DFT results

formula	space group	system	method	remark	formation energy [eV]
TiNbSi₄	Amm2, no. 38	neutral vacancy on the silicon sublattice (V_Si) (site 3 of 4), 30 atoms per supercell, pure elements as reference	DFT-PBE	-	0.44
HfSnSiGeO₈	I4̄m2, no. 119	neutral hydrogen in an interstitial position (Hᵢ), 24 atoms per supercell, pure elements as reference	DFT-PBE	doubtful: it includes the strain energy of another functional's geometry	1.27
HfZrSi₂O₈	I4̄m2, no. 119	neutral vacancy on the oxygen sublattice (V_O) (site 1 of 2), 36 atoms per supercell, pure elements as reference	SCAN	doubtful: it includes the strain energy of another functional's geometry	6.11
silver indium sulfide	Fdd2, no. 43	neutral vacancy on the sulfur sublattice (V_S), biaxially strained by -1% in the (110) plane, supercell of 32 atoms, pure-element chemical potentials	DFT (LDA)	doubtful: it includes the strain energy of another functional's geometry	2.33